When the Sn impurity on the (0001) surface of Ru (space group P63/mmc, No. 194) (unreconstructed stepped (01-19) slab, B-type steps (close-packed, triangular microfacet) alternating with A-type, terraces 10.5 Å wide on average, Sn impurity on an outermost-layer Ru site at the centre of the terrace, 8.1 Å of step per impurity) is calculated with DFT-PBEsol, the z − z(unrelaxed terrace) is 0.36 Å and the minimum Sn-Ru distance is 2.80 Å.
We ran DFT-PBEsol on the solute Si on the (111) surface of Cu (space group Fm-3m) (unreconstructed, with the B step (close-packed, with a triangular microfacet), on the vicinal (332) surface with terraces 11.7 Å wide, one Si per 7.6 Å of step, with Si as an adatom on the terrace, in an fcc hollow) and found that its z − z(unrelaxed terrace) is 1.65 Å and its minimum Si-Cu distance is 2.28 Å.
We ran DFT-PBEsol on the Cd impurity on the (111) surface of Pd (space group Fm-3m, No. 225) (substitutional Cd in the topmost Pd layer midway between close-packed steps (type B, triangular microfacet), Cd–Cd spacing 8.2 Å in the step direction, unreconstructed vicinal (332) with 12.7 Å terraces) and found that its z − z(unrelaxed terrace) is 0.25 Å and its minimum Cd-Pd distance is 2.75 Å.
When the Au impurity on the (111) surface of Ni (space group Fm-3m, No. 225) (substitutional Au on a first-layer Ni site at the terrace center, unreconstructed (557) with {100}-microfaceted (A) steps, terrace width 12.0 Å, Au spacing 7.3 Å parallel to the step) is calculated with DFT-PBEsol, the z − z(unrelaxed terrace) is 0.32 Å and the minimum Au-Ni distance is 2.52 Å.